{"formula": "Cu3Hf2Sc", "sg": "P4/mmm", "case": "in the unit cell of ScHf2Rh3", "xc": "r2SCAN", "resistivity times mean free path, ρλ (along c) [10⁻¹⁶ Ω m²]": 10.92}
{"formula": "InScO", "sg": "R-3m", "xc": "r2SCAN", "resistivity times mean free path, ρλ (along c) [10⁻¹⁶ Ω m²]": 46.35}
{"formula": "palladium", "sg": "R-3m", "xc": "r2SCAN", "resistivity times mean free path, ρλ (along c) [10⁻¹⁶ Ω m²]": 8.083}
{"formula": "CoHf4Si", "sg": "I422", "xc": "r2SCAN", "resistivity times mean free path, ρλ (along c) [10⁻¹⁶ Ω m²]": 9.086}
{"formula": "Sc2CuZn3", "sg": "R-3m", "xc": "r2SCAN", "resistivity times mean free path, ρλ (along c) [10⁻¹⁶ Ω m²]": 14.13}
{"formula": "nickel subsulfide", "sg": "R32", "xc": "PBEsol", "resistivity times mean free path, ρλ (along c) [10⁻¹⁶ Ω m²]": 17.79}
{"formula": "AlB2-type MgB2", "sg": "P6/mmm", "xc": "PBEsol", "resistivity times mean free path, ρλ (along c) [10⁻¹⁶ Ω m²]": 10.35}
{"formula": "trigonal barium disilicide", "sg": "P-3m1", "case": "P = 2 GPa", "xc": "r2SCAN", "resistivity times mean free path, ρλ (along c) [10⁻¹⁶ Ω m²]": 30.45}
{"formula": "MgIn2", "sg": "I4/mcm", "xc": "r2SCAN", "resistivity times mean free path, ρλ (along c) [10⁻¹⁶ Ω m²]": 8.912}
{"formula": "Cd2BaGe2", "sg": "I4/mmm", "xc": "PBEsol", "remark": "doubtful", "resistivity times mean free path, ρλ (along c) [10⁻¹⁶ Ω m²]": 21.09}
{"formula": "Zn2Ba2SiGe", "sg": "P-6m2", "xc": "r2SCAN", "resistivity times mean free path, ρλ (along c) [10⁻¹⁶ Ω m²]": 155.6}
{"formula": "Ag2ZnSn", "sg": "I-4m2", "xc": "r2SCAN", "remark": "doubtful", "resistivity times mean free path, ρλ (along c) [10⁻¹⁶ Ω m²]": 9.504}
{"formula": "Pt2Te", "sg": "P63/mmc", "xc": "r2SCAN", "resistivity times mean free path, ρλ (along c) [10⁻¹⁶ Ω m²]": 7.891}
{"formula": "TiCuGe", "sg": "P4/nmm", "case": "on the lattice of ZrCuGe", "xc": "PBEsol", "resistivity times mean free path, ρλ (along c) [10⁻¹⁶ Ω m²]": 13.26}
{"formula": "CaY2InO", "sg": "P4/mmm", "xc": "r2SCAN", "resistivity times mean free path, ρλ (along c) [10⁻¹⁶ Ω m²]": 38.22}
{"formula": "CuHfGe", "sg": "P4/nmm", "xc": "PBEsol", "resistivity times mean free path, ρλ (along c) [10⁻¹⁶ Ω m²]": 13.41}